{"compound": "Ag1 Co1 Mo6", "space_group": "Pm-3", "system": "(001)-plane biaxial strain: +1.6%", "method": "GGA-PBEsol", "density [g cm⁻³]": 10.17, "mean nearest-neighbor separation [Å]": 2.475, "minimum first-shell coordination distance d_min of Co [Å]": 2.716, "distance from Co to its farthest first-shell neighbor [Å]": 2.766, "(001) out-of-plane strain [%]": -0.936}
{"compound": "Nb1 Re1 S2 Te2", "space_group": "P-6m2", "method": "r2SCAN+D3(BJ)", "density [g cm⁻³]": 7.477, "mean nearest-neighbor separation [Å]": 2.595, "unit cell dimension a [Å]": 3.417, "unit-cell parameter c [Å]": 13.15, "mean distance d_avg of the 6 nearest atoms from the Nb site [Å]": 2.770}
{"compound": "B1 vanadium(IV) carbide", "method": "GGA-PBEsol", "density [g cm⁻³]": 5.997, "mean nearest-neighbor separation [Å]": 2.058, "unit cell dimension a [Å]": 4.116, "mean distance d_avg of the 6 nearest atoms from the C site [Å]": 2.058, "experimental value": "density 5.77 g/cm³ (specific gravity), a = 4.18 Å (NaCl type)"}
{"compound": "C2 Nb1 Y1", "space_group": "R-3m", "method": "GGA-PBEsol", "density [g cm⁻³]": 6.634, "mean nearest-neighbor separation [Å]": 2.298, "unit cell dimension a [Å]": 3.276, "unit-cell parameter c [Å]": 16.63, "mean distance d_avg of the 6 nearest atoms from the Y site [Å]": 2.451}
{"compound": "Ga1 In2 Sb3", "space_group": "Cc", "method": "GGA-PBE", "density [g cm⁻³]": 5.379, "mean nearest-neighbor separation [Å]": 2.750, "unit cell dimension a [Å]": 13.73, "length of lattice vector b [Å]": 7.930, "unit-cell parameter c [Å]": 8.806, "conventional-cell β [deg]": 121.2}
{"compound": "Bi1 Ga1 N4 Sc2", "space_group": "C2/m", "method": "GGA-PBEsol", "density [g cm⁻³]": 7.213, "mean nearest-neighbor separation [Å]": 2.195, "unit cell dimension a [Å]": 10.79, "length of lattice vector b [Å]": 3.200, "unit-cell parameter c [Å]": 5.732, "conventional-cell β [deg]": 98.78}
{"compound": "Al1 Co4 Ta1", "space_group": "P-3m1", "system": "alternating spin-up and spin-down (11-20) planes", "method": "GGA-PBE", "density [g cm⁻³]": 10.06, "mean nearest-neighbor separation [Å]": 2.438}
{"compound": "As4 Sn3", "space_group": "P6_3/m", "method": "r²SCAN", "density [g cm⁻³]": 4.732, "mean nearest-neighbor separation [Å]": 2.633, "unit cell dimension a [Å]": 11.17, "unit-cell parameter c [Å]": 4.257, "mean distance d_avg of the 3 nearest atoms from the As site [Å]": 2.648}
{"compound": "ordered Hf0.5Zr0.5O2", "space_group": "P2_1", "method": "GGA-PBEsol", "density [g cm⁻³]": 8.352, "mean nearest-neighbor separation [Å]": 2.061, "unit cell dimension a [Å]": 5.026, "length of lattice vector b [Å]": 5.047, "unit-cell parameter c [Å]": 5.232, "conventional-cell β [deg]": 90.00}
{"compound": "Ag5 Co1 Sn2", "space_group": "Pmm2", "method": "LDA", "density [g cm⁻³]": 10.48, "mean nearest-neighbor separation [Å]": 2.728, "unit cell dimension a [Å]": 4.557, "length of lattice vector b [Å]": 5.603, "unit-cell parameter c [Å]": 5.189, "mean distance d_avg of the 12 nearest atoms from the Co site [Å]": 2.847}
{"compound": "Bi2 Pb4 S5 Te2", "space_group": "R-3m", "method": "r2SCAN+rVV10", "density [g cm⁻³]": 7.456, "mean nearest-neighbor separation [Å]": 2.987, "unit cell dimension a [Å]": 4.229, "unit-cell parameter c [Å]": 71.72, "mean distance d_avg of the 6 nearest atoms from the Bi site [Å]": 3.018}
{"compound": "L12 AuCu3", "space_group": "Pm-3m", "system": "+0.8% biaxial strain in the (001) plane", "method": "r²SCAN", "density [g cm⁻³]": 12.27, "mean nearest-neighbor separation [Å]": 2.638, "minimum first-shell coordination distance d_min of Au [Å]": 2.638, "distance from Au to its farthest first-shell neighbor [Å]": 2.664, "(001) out-of-plane strain [%]": -1.151}
{"compound": "Bi2 O6 Sr1 Ti1", "space_group": "R32", "method": "r²SCAN", "density [g cm⁻³]": 6.588, "mean nearest-neighbor separation [Å]": 2.062, "unit cell dimension a [Å]": 6.041, "unit-cell parameter c [Å]": 15.54, "mean distance d_avg of the 6 nearest atoms from the Bi site [Å]": 2.376}
{"compound": "ordered HgS0.25Se0.25Te0.5", "space_group": "Pm", "method": "GGA-PBEsol", "density [g cm⁻³]": 7.857, "mean nearest-neighbor separation [Å]": 2.647, "unit cell dimension a [Å]": 7.267, "length of lattice vector b [Å]": 4.432, "unit-cell parameter c [Å]": 7.669, "conventional-cell β [deg]": 90.04}
{"compound": "wurtzite boron nitride", "method": "GGA-PBEsol", "density [g cm⁻³]": 3.501, "mean nearest-neighbor separation [Å]": 1.560, "unit cell dimension a [Å]": 2.542, "unit-cell parameter c [Å]": 4.205, "mean distance d_avg of the 4 nearest atoms from the B site [Å]": 1.564, "experimental value": "density 3.49 g/cm³ (wurtzite, calculated from X-ray data), a = 2.55 Å (wurtzite, 300 K)"}
{"compound": "Ag2 Au1 Sn1", "space_group": "Fm-3m", "method": "GGA-PBE", "density [g cm⁻³]": 11.20, "mean nearest-neighbor separation [Å]": 2.947, "unit cell dimension a [Å]": 6.806, "mean distance d_avg of the 8 nearest atoms from the Au site [Å]": 2.947}